crystal  space group  functional  Hill shear modulus [GPa]  Young's modulus E in the Hill approximation [GPa]  Poisson's ratio νH in the Hill approximation  estimated Vickers hardness (empirical correlation) [GPa]  polycrystalline longitudinal sound velocity [km/s]  transverse acoustic velocity vT in polycrystalline form [km/s]
Sn₂Si₄CGe₅  Cm  PET-MAD-S 1.6 (machine-learned potential)  43.57  109.8  0.260  6.580  5.350  3.045